DFT results

We ran HSE06 on Mg2Cd2Hg4Te3Se5 (I4mm) and found that its computed E_gap is 0.0 eV.

We ran HISS on the Cr2Al(10-10) surface (P-3m1) (14.1 Å film) and found that its vacuum work function is 4.0 eV.